formula & space group & method & result \\
\hline
BiY$_2$Se & R-3m, #166 & r2SCAN+rVV10 & wavelength at the reflectance minimum 610 nm; reflectivity at the dip 29 % \\
Fe$_2$La$_3$C$_6$ & P2$_1$/m, #11 & DFT (r2SCAN) & stiffness coefficient c$_{44}$ 27.2 GPa; stiffness coefficient c$_{55}$ 60.5 GPa; stiffness coefficient c$_{66}$ 26.5 GPa; stiffness coefficient c$_{15}$ -7.5 GPa; stiffness coefficient c$_{25}$ -4.2 GPa; stiffness coefficient c$_{35}$ 16.0 GPa \\